First-principles data

Formula & Case & Functional & Remark & Result \\
\hline
H-transfer step from adsorbed NHN to the Ru(10-11) surface, NHN* → N2* + H* & - & r2SCAN+rVV10//rev-vdW-DF2 & the same calculation in rev-vdW-DF2 missed its lab check & ETS − EIS, with the adsorbed reactant as initial state 0.87 eV \\
CH2CCH* → CHCCH* + H* on the Si-terminated CoSi2(111) surface & - & rev-vdW-DF2 & this method missed its lab check & ETS − EIS, with the adsorbed reactant as initial state 1.34 eV \\
H-transfer step from adsorbed CH3OH to the Ni(111) surface, CH3OH* → CH3O* + H* & - & optB88-vdW//rev-vdW-DF2 & the same calculation in rev-vdW-DF2 missed its lab check & ETS − EIS, with the adsorbed reactant as initial state 0.95 eV; ETS − E(gas-phase reactant) 0.32 eV \\
H atom transfer from adsorbed CH3N to the Si-terminated (112) surface of tetragonal WSi2, leaving CH2N* & - & rev-vdW-DF2 & this method missed its lab check; the surface itself rearranges & ETS − EIS, with the adsorbed reactant as initial state 1.42 eV \\
the reaction Rh(cod)(Cp)* → Rh(cod)* + (Cp)* on Rh(111) precovered with 3.8 NH per nm² & 1.57 nm² cell, cod: 1,5-cyclooctadiene & RPBE//rev-vdW-DF2 & only an estimate, as no saddle converged; the reactant is unbound in this method, so this means little & ETS − EIS, with the adsorbed reactant as initial state 1.13 eV \\
Sc(CH3CH(CH2)CH3)I2* → ScI2* + CH3CH(CH2)CH3* on the Al/Sc-terminated Al3Sc(111) surface & - & rev-vdW-DF2 & this method missed its lab check; the saddle is mainly another motion than the bond's breaking & ETS − EIS, with the adsorbed reactant as initial state 0.68 eV \\
SiBr2Cl2* → SiBrCl2* + Br* on the Si-terminated Mo5Si3(110) surface & - & RPBE//rev-vdW-DF2 & DFT didn't follow the whole path; the reactant is unbound in this method, so this means little & ETS − EIS, with the adsorbed reactant as initial state 0.69 eV \\
Rh(CH3C(O)CC(CH3)O)(CO)2* → Rh(CO)2* + CH3C(O)CC(CH3)O* on the Al/Rh-terminated RhAl(110) surface & - & rev-vdW-DF2 & this method missed its lab check & ETS − EIS, with the adsorbed reactant as initial state 0.06 eV \\
bond-breaking step that turns adsorbed TiI2 into adsorbed TiI plus iodine adatom on N/Ti-terminated TiN(100) & - & RPBE//rev-vdW-DF2 & the saddle has no imaginary mode on a rigid slab & ETS − EIS, with the adsorbed reactant as initial state 1.33 eV \\
cyclo[CCHCHCHCH](ads) → cyclo[CCCHCHCH](ads) + H(ads) over Al-terminated RuAl (100) & - & optB88-vdW//rev-vdW-DF2 & the same calculation in rev-vdW-DF2 missed its lab check & ETS − EIS, with the adsorbed reactant as initial state 1.69 eV \\
SiF3N(CH3)2* → N(CH3)2* + SiF3* on Si-terminated NbSi2(10-12) & - & r2SCAN+rVV10//rev-vdW-DF2 & the same calculation in rev-vdW-DF2 missed its lab check; DFT didn't follow the whole path & ETS − EIS, with the adsorbed reactant as initial state 0.55 eV; ETS − E(gas-phase reactant) -0.07 eV \\
dissociation of adsorbed CH3C(C)CCH2 into adsorbed CH3CC and adsorbed CH2C on the Ru/Si-terminated (110) surface of CsCl-type RuSi & - & rev-vdW-DF2 & this method missed its lab check & ETS − EIS, with the adsorbed reactant as initial state 1.13 eV \\
the reaction CH2NH* → CH2* + NH* on Mo/Si-terminated tetragonal MoSi2(110) & - & r2SCAN+rVV10//rev-vdW-DF2 & the same calculation in rev-vdW-DF2 missed its lab check & ETS − EIS, with the adsorbed reactant as initial state 1.59 eV; ETS − E(gas-phase reactant) -0.80 eV \\
dissociation step *SiCl3CH3 → *CH3 + *SiCl3 on the (110) facet of Mo & - & rev-vdW-DF2 & this method missed its lab check; the path may rise further; only an estimate, as no saddle converged; further bonds break past the saddle & ETS − EIS, with the adsorbed reactant as initial state 0.12 eV; ETS − E(gas-phase reactant) -0.57 eV \\
decomposition of the SiO adsorbate to O and Si adatoms on mixed Al/Co-terminated CoAl(110) & - & r2SCAN+rVV10//rev-vdW-DF2 & the same calculation in rev-vdW-DF2 missed its lab check; the slab's lower magnetic state isn't used & ETS − EIS, with the adsorbed reactant as initial state 0.37 eV; ETS − E(gas-phase reactant) -2.86 eV \\
dissociation of adsorbed Al(CH3CH(CH2)CH3)I into adsorbed AlI and CH3CH(CH2)CH3 on Al-terminated Al3Ti(110) & - & rev-vdW-DF2 & this method missed its lab check; the top lies below the separated reactants or products & ETS − EIS, with the adsorbed reactant as initial state 0.49 eV \\
cleavage of SiH3CH3* into CH3* and SiH3* on MnP-type RhSi(011) terminated by Si (axis convention b < a < c) & - & optB88-vdW//rev-vdW-DF2 & the same calculation in rev-vdW-DF2 missed its lab check & ETS − EIS, with the adsorbed reactant as initial state 1.85 eV; ETS − E(gas-phase reactant) 1.38 eV \\
the reaction Mo(HN(CH3)2)(N(CH3)2)2(NH)* → Mo(N(CH3)2)2(NH)* + HN(CH3)2* on Mo/N-terminated β-Mo2N(001) & - & RPBE//rev-vdW-DF2 & the barrier may be too low, as DFT didn't follow the whole path & ETS − EIS, with the adsorbed reactant as initial state 0.50 eV \\
Cl-transfer step from adsorbed SiCl2 to the W(110) surface, SiCl2* → SiCl* + Cl* & - & rev-vdW-DF2 & this method missed its lab check; further bonds break past the saddle & ETS − EIS, with the adsorbed reactant as initial state 0.04 eV; ETS − E(gas-phase reactant) -3.05 eV \\
reaction Zn(C2H5)(hfac)* → Zn(hfac)* + C2H5* on Ir(111) & hfac: hexafluoroacetylacetonate & r2SCAN+rVV10//rev-vdW-DF2 & the same calculation in rev-vdW-DF2 missed its lab check & ETS − EIS, with the adsorbed reactant as initial state 0.16 eV; ETS − E(gas-phase reactant) -3.30 eV \\
CHNH* → CH* + NH* on Ni/Si-terminated NiSi(111) & - & optB88-vdW//rev-vdW-DF2 & the same calculation in rev-vdW-DF2 missed its lab check & ETS − EIS, with the adsorbed reactant as initial state 1.01 eV \\
loss of one Cl from SiCl3OC(CH3)(CHC(CH3)(O))* to form SiCl2OC(CH3)(CHC(CH3)(O))* and Cl* on Si-terminated NiSi2(111) & - & RPBE//rev-vdW-DF2 & a lower, chelated state may have been missed & ETS − EIS, with the adsorbed reactant as initial state 1.22 eV \\
surface reaction Ir(PF3)4(a) → Ir(PF3)3(a) + PF3(a) over Si-terminated IrSi(011) (axes b < a < c) & - & RPBE//rev-vdW-DF2 & - & ETS − EIS, with the adsorbed reactant as initial state 0.16 eV \\
the reaction N(CH3)2* → CH3NCH2* + H* on Al-terminated Al3Ta(110) & - & rev-vdW-DF2 & this method missed its lab check & ETS − EIS, with the adsorbed reactant as initial state 1.40 eV \\